Calculated properties

clean Ru(0001) surface, reaction [C2H5O]* + Hf(MeCp)2Me(OMe) → Me* + [C2H5O]Hf(MeCp)2(OMe) (Hf(MeCp)2Me(OMe) = methoxo(methyl)bis(methylcyclopentadienyl)hafnium) at a full inhibitor layer of ethanol (bound by EtOH → C2H5O* + ½ H2; 5.7 per nm²), surface cell area 1.57 nm² | r2SCAN+rVV10 (remark: an unconfirmed saddle) | Bader charge of the reacting Ru atom at the transition state 0.13 e | Bader charge of the reacting O atom at the transition state -1.16 e | Bader charge of the reacting Hf atom at the transition state 2.29 e | Bader charge of the reacting C atom at the transition state -0.38 e
gaseous tris(diethylamido)gallium (Ga(NEt2)3), C atom (bonded to 3 H and C; one of 6 alike), isolated gas-phase molecule | RPBE ΔSCF on r2SCAN+rVV10 geometries (remark: its lab check passed, but lacked some of these elements) | core-level C 1s binding energy (from the vacuum level, calibrated to one measured line) 290.01 eV | core-level C 1s binding-energy shift (relative to C bonded to 4 H in gaseous CH4) -0.83 eV
single-atom Sr on a suspended graphene sheet with a 4O-substituted divacancy rim | r2SCAN+rVV10 (remark: this method missed its lab check) | binding energy (at its deepest site, against the free atom, positive if bound) 2.66 eV | energy relative to bulk Sr (at its deepest site) -0.68 eV | energy relative to an adatom on the pristine sheet (at its deepest site) -1.41 eV
chlorine-terminated Si(001)-2×1 surface, reaction SiH4(g) + Cl* → SiH3* + HCl(g) (exchange with a surface group; the two bonds swap partners) at a surface Ge atom next to Si, 2.36 nm² supercell | ωB97M-V//r2SCAN+rVV10 (remark: not checked against measurements; a higher saddle may lie on the way; includes a rearrangement after desorption; other bonds change too; the saddle covers only a later part of the step) | overall barrier (largest rise from any state to a later one, desorption included) 1.71 eV
gaseous GaFBr2⁻, doublet, anion of: dibromofluorogallium | ωB97X-D3(BJ) | harmonic wavenumber (mode 1 of 6 in ascending order) 71 cm-1 | harmonic wavenumber (mode 2 of 6 in ascending order) 130 cm-1 | harmonic wavenumber (mode 3 of 6 in ascending order) 147 cm-1 | harmonic wavenumber (mode 4 of 6 in ascending order) 234 cm-1 | harmonic wavenumber (mode 5 of 6 in ascending order) 255 cm-1 | harmonic wavenumber (mode 6 of 6 in ascending order) 575 cm-1
model native oxide of Mo: a-MoO$_{3}$, 4.1 OH nm⁻², MoCl5 adsorbed on a full inhibitor layer of ethanol (bound by EtOH + OH* → C2H5O* + H2O; 3.4 per nm²), in-plane cell area 1.46 nm², pressure of the gas 10 Pa | transition-state theory on rev-vdW-DF2//r2SCAN+rVV10 (remark: not checked against measurements; one patch of a glass that a learned potential made; with estimated vibrations) | log10 of the equilibrium fractional coverage by the intact molecule, ignoring reactions (400 °C) -4.6
gaseous AlH(NHMe)⁻, singlet, anion of: hydrido(methylamido)aluminium | ωB97X-D3(BJ) | Hirshfeld charge on the Al atom -0.31 e | Hirshfeld charge on the lone H on the central Al -0.28 e | Hirshfeld charge on the methylamido ligand -0.41 e
cubic AlSb (aluminum antimonide) in F$\bar{4}$3m, cubic, Y substituting for Al at an intrinsic stacking fault (ISF) on (111), q = 0 | PBEsol on rescaled r2SCAN geometries (VASP) (remark: not checked against measurements) | segregation energy (on the site nearest the fault plane, negative if bound) -0.121 eV